Relaxed structures from a DFT study of Ti substituting for Si at the coincidence interface of C54 TiSi2(001) with N-terminated wurtzite AlN(000-1)

They can include metastable forms and reference structures, such as a clean host or a free molecule. Learned potentials proposed many of the starting structures, and made any amorphous part.

A slab (Al36N36Si53Ti28, net moment 5.6 μB), relaxed in r2SCAN with the first 30 atoms held:
153
Lattice="9.5153 0 0 4.7153 8.2648 0 0 0 36.82" pbc="T T F"
N 11.582 5.033 13.535
N 3.676 2.253 13.556
N 5.257 5.02 13.551
N 8.428 5.037 13.63
N 9.986 7.765 13.648
N 6.824 7.767 13.685
N 6.841 2.275 13.767
N 10.032 2.282 13.76
N 13.161 7.754 13.779
Al 3.707 0.455 14.214
Al 2.186 3.245 14.186
Al 5.184 3.232 14.203
Al 3.673 5.826 14.19
Al 6.824 5.908 14.205
Al 10.04 5.924 14.163
Al 0.548 0.425 14.349
Al 6.831 0.414 14.312
Al 8.44 3.239 14.296
Si 3.765 4.089 16.39
Si 3.748 1.201 16.672
Si 6.241 5.48 16.676
Si 10.752 5.456 16.682
Si 6.358 0.007 16.789
Ti 6.246 2.646 16.754
Ti 10.914 2.659 16.809
Si 8.569 3.918 16.786
Ti 8.534 6.824 16.816
Ti 13.298 6.858 16.801
Si 6.066 8.249 16.817
Si 8.641 1.272 16.925
N 3.696 0.432 6.529
N 8.441 3.187 6.5
N 3.669 5.942 6.546
N 0.527 0.437 6.556
N 6.869 0.432 6.555
N 2.096 3.186 6.564
N 5.265 3.187 6.576
N 6.841 5.941 6.559
N 10.013 5.938 6.577
Al 3.643 2.224 6.866
Al 6.912 2.297 6.88
Al 10.007 2.321 6.86
Al 8.394 4.972 6.863
Al 11.655 5.006 6.869
Al 5.235 5.071 6.87
Al 13.173 7.72 6.882
Al 6.878 7.772 6.861
Al 9.947 7.809 6.881
N 6.842 2.248 8.829
N 10.021 2.239 8.833
N 3.697 2.281 8.841
N 5.267 4.997 8.842
N 8.436 5.027 8.835
N 11.573 5.024 8.845
N 6.79 7.784 8.83
N 10.029 7.77 8.83
N 13.168 7.815 8.829
Al 3.69 0.428 9.231
Al 3.666 5.951 9.218
Al 0.517 0.438 9.348
Al 6.874 0.435 9.345
Al 2.085 3.178 9.254
Al 5.274 3.177 9.316
Al 8.442 3.177 9.264
Al 6.841 5.947 9.269
Al 10.006 5.943 9.311
N 3.693 0.417 11.196
N 2.082 3.177 11.206
N 5.285 3.175 11.234
N 3.671 5.964 11.188
N 6.847 5.952 11.211
N 10.001 5.952 11.223
N 0.515 0.435 11.294
N 6.877 0.437 11.29
N 8.438 3.177 11.253
Al 5.259 5.029 11.65
Al 11.599 5.026 11.629
Al 3.679 2.254 11.653
Al 8.423 5.027 11.694
Al 6.833 7.773 11.733
Al 9.986 7.777 11.714
Al 6.856 2.273 11.764
Al 10.032 2.274 11.757
Al 13.173 7.762 11.775
Si 4.942 3.35 18.82
Ti 12.134 4.735 18.777
Ti 5.007 0.601 18.868
Si 2.698 1.999 18.869
Si 7.398 1.989 18.931
Si 9.737 3.332 18.928
Ti 7.375 4.734 18.894
Si 5.037 6.123 18.88
Si 9.793 6.128 18.884
Si 7.31 7.477 18.91
Si 12.083 7.472 18.923
Ti 9.78 0.592 19.034
Ti 2.629 0.615 21.027
Si 5.06 2.015 20.993
Si 2.584 3.356 20.978
Ti 5.006 4.719 21.029
Ti 9.745 4.751 21.034
Si 7.398 6.136 21.048
Si 12.182 6.089 21.008
Si 9.713 7.486 21.014
Ti 7.417 0.587 21.061
Si 9.79 2.019 21.09
Si 7.346 3.341 21.058
Si 4.954 7.431 21.106
Si 6.164 1.284 23.14
Ti 3.819 2.68 23.111
Si 10.986 4.042 23.127
Ti 10.944 6.798 23.126
Si 8.574 8.178 23.123
Si 1.418 1.266 23.177
Ti 8.572 2.674 23.211
Si 6.219 4.086 23.206
Si 3.78 5.397 23.193
Si 8.523 5.407 23.163
Ti 6.179 6.771 23.227
Si 13.344 8.19 23.223
Si 3.842 1.275 25.201
Si 10.947 5.383 25.213
Si 11 8.195 25.231
Ti 6.207 2.656 25.293
Ti 10.922 2.672 25.293
Si 3.835 3.999 25.286
Si 8.562 4.125 25.346
Ti 8.529 6.823 25.28
Si 6.185 8.208 25.324
Si 8.541 1.308 25.404
Ti 13.338 6.796 25.383
Si 6.162 5.347 25.461
Ti 5.061 0.628 27.34
Si 2.92 2.037 27.326
Si 9.864 6.161 27.296
Si 9.708 3.453 27.447
Ti 12.115 4.818 27.419
Ti 9.923 0.796 27.497
Si 12.115 7.532 27.473
Si 7.349 7.632 27.457
Si 7.298 2.151 27.565
Ti 5.033 3.773 27.561
Ti 7.535 4.907 27.715
Si 4.966 6.395 27.84
Si 1.745 2.798 29.187
Si 8.718 7.004 29.34
Ti 6.58 0.501 29.52
Ti 10.282 5.042 29.524
Si 12.481 6.281 29.616
Ti 8.823 2.466 29.675
Si 6.411 3.232 29.653
Si 13.81 8.151 29.753
Si 7.955 4.842 30.45
